DFT results

## Al2Bi2CaO7 (R32)
HSE06 results
theoretical bandgap: 4.59 eV

## C10H12N2O2 (P2_1)
HSE06 results
theoretical bandgap: 3.07 eV

## C2Na2O6Sr (R-3)
HSE06 results
theoretical bandgap: 6.14 eV

## GaS3Sn (P2_1)
HSE06 results
theoretical bandgap: 0.00 eV